LaIrNi<sub>2</sub> (R3m), (11-20) slab, 4.2 Å film
functional: DFT-HSE06
calculated band gap: 0.00 eV

CaCo<sub>5</sub>Zn<sub>7</sub> (C2), neutral Co monovacancy (VCo) (next to 3 Co and 7 Zn), 26-atom cell
functional: HSEsol
density of states within about 0.4 eV of the Fermi level: 0.265 states/eV per atom
spin polarisation near the Fermi level: 9.05 %
net spin moment of the cell: 14.83 μB
largest spin moment on one atom: 2.090 μB

NiCu<sub>2</sub>Al (P4/mmm), Zn replacing Al (ZnAl), 25% Zn
functional: DFT-PBEsol
density of states within about 0.4 eV of the Fermi level: 0.375 states/eV per atom

tetragonal triuranium silicide
functional: TM
density of states within about 0.4 eV of the Fermi level: 2.130 states/eV per atom

Cd5SSe4 (Immm), (100) surface, 3.9 Å film
functional: DFT-r2SCAN
mean distance to the nearest neighbour: 2.568 Å
distance between the film's outermost nuclei: 5.201 Å
shortest distance between two atoms: 2.485 Å

HfMo2Ga2 (P4/mbm), (101) surface, 10.6 Å film
functional: PET-MAD-S 1.6 (machine-learned potential)
surface energy: 2.46 J/m2

Hf<sub>2</sub>PtS<sub>2</sub>Se<sub>4</sub> (Cm)
functional: PET-OMat-S (machine-learned potential)
remark: doubtful: it includes the strain energy of another functional's geometry
energy of formation: -1.02 eV/atom

TiV<sub>3</sub> (P4/nmm)
functional: DFT-HSE06
calculated band gap: 0.00 eV

Mg<sub>3</sub>HfTi<sub>2</sub>N<sub>6</sub> (C2/m)
functional: DFT-PBEsol
energy of formation: -1.47 eV/atom

ordered In<sub>0.75</sub>Ga<sub>0.25</sub>Se<sub>0.5</sub>S<sub>0.5</sub> (P3m1), As replacing S (AsS) (site 4 of 4), 1 in 12
functional: rVV10
remark: doubtful: the moment doesn't fit the electron count, so bands are partly filled on this k-mesh
net spin moment of the cell: 0.550 μB
largest spin moment on one atom: 0.080 μB

Ba<sub>3</sub>NbFe<sub>2</sub>O<sub>9</sub> (P-3m1), La replacing Ba (LaBa) (site 2 of 2), 11.1% La
functional: DFT-HSE06
net spin moment of the cell: 28 μB
largest spin moment on one atom: 4.112 μB

TaFeGe (Pnma), (010) slab, 3.8 Å film
functional: DFT-r2SCAN
density of states within about 0.2 eV of the Fermi level: 0.606 states/eV per atom
spin polarisation near the Fermi level: 3.22 %
largest spin moment on one atom: 2.456 μB